{"compound": "tetragonal (P42/nmc) HfO2 with Ce on 12.5% of the cation sites", "system": "clamped to the polar phase's (001) plane at -2% biaxial strain, in its own lowest orientation, one quasi-random Hf28Ce4O64 cell", "method": "r²SCAN+rVV10", "remark": "the tetragonal cell is distorted, and is tetragonal only on average", "effective coordination number (ECN) of Ce": 7.4, "average bond length of Ce [Å]": 2.291, "effective coordination number (ECN) of Hf": 6.4, "average bond length of Hf [Å]": 2.116, "effective coordination number (ECN) of O": 3.3, "average bond length of O [Å]": 2.136}
{"compound": "P21/c monoclinic phase of Hf0.5Zr0.5O2 with Ge dopants on 6.25% of cation sites and Ce co-dopants on 6.25%", "system": "fully relaxed, single Hf14Zr14Ge2Ce2O64 SQS", "method": "r²SCAN+rVV10", "effective coordination number (ECN) of Ce": 6.5, "average bond length of Ce [Å]": 2.240, "effective coordination number (ECN) of O": 3.2, "average bond length of O [Å]": 2.114}